Formula  Symmetry  Theory  Bulk elastic modulus [GPa]
KIrSe2  R-3m, no. 166  PET-OMAD-S (machine-learned potential)  62